{"compound": "CsAl(SO4)2", "space_group": "P-3m1", "system": "valence-band holes", "method": "HSE06 with spin–orbit coupling", "thermopower at 900 K for a doping level of 1e+18 cm⁻³ [μV/K]": 860, "thermopower at 900 K for a doping level of 1e+19 cm⁻³ [μV/K]": 662, "thermopower at 900 K for a doping level of 1e+20 cm⁻³ [μV/K]": 464, "thermopower at 900 K for a doping level of 1e+21 cm⁻³ [μV/K]": 263}
{"compound": "Cu3VO4", "space_group": "I-42m", "method": "HSE06 hybrid DFT", "clamped-ion dielectric permittivity ε(∞)": 6.89, "index of refraction": 2.62, "refractive index anisotropy (Δn)": 0.047, "reflectivity below the band gap": 0.201, "electronic polarizability [Å³ per formula unit]": 14.5}